Calculated properties

We ran r2SCAN on the (101) surface of CaLuCuS3 (Pnma) and found that its ionization energy is 4.8 eV. When tetragonal Ti2SiO5 (I41/amd, No. 141) is calculated with r2SCAN+U, the magnetic moment is 0.0 Bohr magnetons per atom.